Computed values

Task: estimate the revPBE+U result for Co substituting for B (site 1 of 2) in LaB₂O₄Cl (P1̄) (1 of 8 replaced).
Answer: net magnetic moment of the simulation cell (spin only) 4 μ_B and max. atomic spin moment ms 3.061 μ_B

Q: What does vdW-DF-cx give for P substituting for S in a sheet of WS2 (1 in 24) (remark: doubtful: the moment doesn't fit the electron count, so bands are partly filled on this k-mesh)?
A: The net magnetic moment of the simulation cell (spin only) is 0.552 μ_B and the max. atomic spin moment ms is 0.095 μ_B.

Q: What does PBE+D3(BJ) give for Zn substituting for Ga (site 7 of 8) in Ga₈Te₄Se₃S (P3m1) (with 3.12% zinc) (remark: doubtful)?
A: The net magnetic moment of the simulation cell (spin only) is 0.001 μ_B and the max. atomic spin moment ms is 0.000 μ_B.

Task: estimate the GGA-PBEsol result for a neutral Ga vacancy (site 4 of 4) in Ga2AlN3 (Cm) (24-atom cell).
Answer: net magnetic moment of the simulation cell (spin only) 2.976 μ_B and max. atomic spin moment ms 0.486 μ_B

Q: What does GGA-PBEsol give for a neutral Ni vacancy in PtNi₂ (Immm) (supercell size: 27 atoms) (remark: doubtful)?
A: The net magnetic moment of the simulation cell (spin only) is 15.51 μ_B.

Task: estimate the GGA-PBEsol result for a neutral P vacancy in Cd₂PI (P3m1) (supercell size: 36 atoms) (remark: doubtful: the moment doesn't fit the electron count, so bands are partly filled on this k-mesh).
Answer: net magnetic moment of the simulation cell (spin only) 0.746 μ_B and max. atomic spin moment ms 0.054 μ_B

Q: What does PBE+D3(BJ) give for In substituting for Si (site 1 of 2) in ordered Sn₀.₂₅Si₀.₇₅O₂ (C2) (1 of 6 replaced)?
A: The net magnetic moment of the simulation cell (spin only) is 1 μ_B and the max. atomic spin moment ms is 0.096 μ_B.

Task: estimate the r²SCAN result for F substituting for O in antifluorite K2O (Fm-3m) (1 in 8) (remark: doubtful).
Answer: net magnetic moment of the simulation cell (spin only) 0.081 μ_B and max. atomic spin moment ms 0.001 μ_B

Task: estimate the GGA-PBEsol result for a neutral Co vacancy in Li₂Co₃NbO₈ (R3̄m) (supercell size: 28 atoms).
Answer: net magnetic moment of the simulation cell (spin only) 3.001 μ_B and max. atomic spin moment ms 0.552 μ_B

Q: What does r²SCAN+D3(BJ) give for a neutral Cs vacancy in vacancy-ordered double perovskite Cs₂SnCl₆ (Fm3̄m) (supercell size: 36 atoms) (remark: doubtful)?
A: The net magnetic moment of the simulation cell (spin only) is 1 μ_B.

Q: What does PBE+D3(BJ) give for Bi substituting for Mo in MoSe₂ (P6₃/mmc) (-3% (0001) epitaxial strain, dopant fraction 1/8) (remark: doubtful: the moment doesn't fit the electron count, so bands are partly filled on this k-mesh)?
A: The net magnetic moment of the simulation cell (spin only) is 0.623 μ_B and the max. atomic spin moment ms is 0.060 μ_B.

Task: estimate the GGA-PBEsol result for a neutral Mg vacancy in Cd₂MgS₃ (P3m1) (supercell size: 24 atoms) (remark: doubtful: the moment doesn't fit the electron count, so bands are partly filled on this k-mesh).
Answer: net magnetic moment of the simulation cell (spin only) 1.505 μ_B and max. atomic spin moment ms 0.219 μ_B

Task: estimate the LDA result for a neutral Sn vacancy in zinc-blende SnC (supercell size: 32 atoms).
Answer: net magnetic moment of the simulation cell (spin only) 2 μ_B and max. atomic spin moment ms 0.216 μ_B

Q: What does PBE+D3 give for a neutral Cd vacancy in ordered Cd₀.₅Zn₀.₅O (P3m1) (supercell size: 36 atoms)?
A: The net magnetic moment of the simulation cell (spin only) is 1.996 μ_B and the max. atomic spin moment ms is 0.339 μ_B.

Task: estimate the rev-vdW-DF2+U result for N substituting for O (site 2 of 8) in ordered Hf₀.₂₅Ti₀.₇₅O₂ (Cm) (with 12.5% nitrogen).
Answer: net magnetic moment of the simulation cell (spin only) 1 μ_B and max. atomic spin moment ms 0.509 μ_B

Q: What does LDA give for Sn substituting for Al in AlN (1 of 18 replaced)?
A: The net magnetic moment of the simulation cell (spin only) is 0.926 μ_B and the max. atomic spin moment ms is 0.144 μ_B.